PBEsol ΔSCF on r2SCAN+rVV10 geometries run on Ru(0001), with a full layer of H in fcc hollows, surface Ru atom (bonded to 2 H and 9 Ru; level with the adsorbate-free surface's top heavy atom; one of 3 alike) beside reacted (3-aminopropyl)triethoxysilane (turned into C9H24NO3Si (with H from the slab, with no bond to the surface)), coverage 0.63 per nm² (remark: its lab check passed, but had no case like this; other products may be lower) finished: binding energy Eb of the ruthenium 3d5/2 level with respect to the Fermi energy after calibration to one experimental line = 279.71 eV, Ru 3d5/2 core-level shift with respect to the substrate line = -0.28 eV
r2SCAN ΔSCF on r2SCAN+rVV10 geometries run on bare, unpassivated (110) RuAl, surface Ru atom (bonded to 6 Al and 4 Ru, and to N of the adsorbate; 0.2 Å above the adsorbate-free surface's top heavy atom) beside intact adsorbed MeNH2, coverage = 1.00/nm2 (remark: its lab check passed, but had no case like this; its calibration, in a metal, may not carry over) finished: binding energy Eb of the ruthenium 3d5/2 level with respect to the Fermi energy after calibration to one experimental line = 278.91 eV